{"formula": "RuSi", "sg": "Pm-3m", "case": "Be on Si's site", "xc": "r2SCAN", "Bader charge on Be [e]": 1.57, "μ(Be) [μB]": 0, "relaxation volume ΔV_rel [Å^3]": -4.5, "d_min(Be-Ru) [Å]": 2.54, "d_min(Be-Si) [Å]": 2.85}
{"formula": "β-Ga2O3", "sg": "C2/m, no. 12", "case": "C_O–Be_Ga complex, charge +1, on the O site with 3 Ga at 1.84 to 1.94 Å and the Ga site with 4 O at 1.84 to 1.87 Å, atom: Be with 2 O at 1.52 to 1.55 Å and 1 C at 1.68 Å, part of the defect", "xc": "r2SCAN", "net Bader charge on Be in the ground state [e]": 1.69}
{"formula": "NiSi", "sg": "Pnma, no. 62", "case": "Be_i", "xc": "r2SCAN", "Bader charge on Be [e]": 1.57, "μ(Be) [μB]": 0, "relaxation volume ΔV_rel [Å^3]": 8.2, "d_min(Be-Si) [Å]": 2.13, "d_min(Be-Ni) [Å]": 2.15}
{"formula": "MoC", "sg": "P-6m2, no. 187", "case": "Be_Mo", "xc": "r2SCAN", "Bader charge on Be [e]": 1.62, "μ(Be) [μB]": 0, "relaxation volume ΔV_rel [Å^3]": -2.1, "d_min(Be-C) [Å]": 2.04, "d_min(Be-Mo) [Å]": 2.47}